DFT results

With r2SCAN, we obtain for a N–H defect pair (N(B)–H(i)) in h-boron nitride in P6_3/mmc (remark: some electrons of N_B–H_i(-3) may be the host's own; N_B–H_i(-3) may not be converged) a triple acceptor level (2−/3−) above Ev of 4.46 eV.
Calculations on Se on Hg's site in Hg4BeSe5 in I-4 with r²SCAN+rVV10 with HSE06 band edges (remark: further charges may be stable) yield a double donor level (2+/+) above Ev of 0.15 eV, a double donor level (2+/+) below Ec of 0.46 eV, a donor level (+/0) above Ev of 0.18 eV and a donor level (+/0) below Ec of 0.43 eV.